Computed values

orthorhombic OsScGe2 (Pbam, no. 55)
functional: r²SCAN
D(EF) with spin-orbit interaction: 0.36 per eV per atom

9R-NiCsF3
functional: r²SCAN+U
modulus of elasticity in shear: 25.7 GPa
E-modulus: 65.7 GPa
Poisson ratio (ν): 0.28
mass per unit volume: 5.09 g/cm³
bulk modulus B: 49.5 GPa
universal anisotropy index (5G_V/GR + KV/KR − 6): 0.15

orthorhombic AlAuHo (Pnma, no. 62)
functional: r²SCAN
volume: 20 Å3/atom

tetragonal UK3O2F5 (I41/a, no. 88)
functional: r²SCAN
principal EFG component Vzz at the U site: 97.7 ×10²¹ V/m²
quadrupole asymmetry parameter for uranium: 0.05
principal EFG component Vzz at the O site: 1.42 ×10²¹ V/m²
quadrupole asymmetry parameter for oxygen: 0.51
abs(CQ) for O: 0.881 MHz
highest zero-field quadrupole resonance frequency of the O nuclei: 0.253 MHz

tetragonal Sn2PtPdBa (I-4m2, no. 119)
functional: r²SCAN
absorptive part of the interband relative permittivity at 0.5 eV: 34
absorptive part of the interband relative permittivity at 0.75 eV: 23
absorptive part of the interband relative permittivity at 1 eV: 18
absorptive part of the interband relative permittivity at 1.25 eV: 17
absorptive part of the interband relative permittivity at 1.5 eV: 15
absorptive part of the interband relative permittivity at 2 eV: 8.3

orthorhombic MnEuFrSe3 (Cmcm, no. 63)
functional: r²SCAN+rVV10
nearest-neighbour bond length d(Mn–Se): 2.46 Å
nearest-neighbour bond length d(Eu–Se): 2.94 Å
nearest-neighbour bond length d(Fr–Se): 3.71 Å

La2PtAl3 (P63/mmc)
functional: r²SCAN
C11: 124 GPa
C12: 48.5 GPa
C13: 67.1 GPa
C33: 155 GPa
C44: 55.3 GPa

rhombohedral ScBiF6 (R-3, no. 148)
functional: HSE06
calculated direct band gap: 6.89 eV
calculated fundamental gap including spin–orbit effects: 5.65 eV
calculated min. direct gap (incl. SOC): 5.72 eV